DFT results

Calculations on a free-standing (101) film of 8 cation layers cut from polar orthorhombic (Pca21) ZrO2 (polar axis c, with 1 × (O²⁻ added on the positive face and O²⁻ taken off on the negative face) per 37 Å² cell) with one-shot HSE06 on r2SCAN+rVV10 orbitals and geometries (remark: not checked against measurements) yield an energy of the uncleaved crystal above the bulk monoclinic phase (space group P21/c) of 62.4 meV per cation and a ΔIP vs. bare film (bulk VBM reference, mean of both surfaces) of -0.64 eV. With r2SCAN on r2SCAN+rVV10 geometries, we obtain for a free-standing (101) slab of polar orthorhombic (Pca21) HfO2 with 10 cation layers (polar axis [001], no adsorbates) (remark: not checked against measurements) an energy of the uncleaved crystal above the bulk monoclinic phase (space group P21/c) of 61.7 meV per cation.